DFT results

| formula | space group | functional | onset of direct absorption at 1 per μm [eV] | calculated onset above band gap [eV] | onset of direct absorption at 10 per μm [eV] | direct absorption at 589 nm [per μm] | efficiency of an ideal solar cell 0.5 μm thick by direct absorption [%] |
|---|---|---|---|---|---|---|---|
| Na4LiFeF8 | Cmmm | r2SCAN+U shifted to the HSE06 gap | 6.05 | 0.94 | 6.12 | 0.00 | 0.0 |
| trigonal CaGeSeO6 | P312, trigonal | r2SCAN shifted to the HSE06 gap | 5.11 | 0.24 | 5.65 | 0.00 | 0.0 |
| KHg(OCN)3 | Pnma | r2SCAN shifted to the HSE06 gap | 4.94 | 0.17 | 6.04 | 0.00 | 0.0 |
| monoclinic LaFeGe2O7 | P21/c, monoclinic | r2SCAN+U shifted to the HSE06 gap | 4.06 | 0.01 | 4.53 | 0.00 | 0.0 |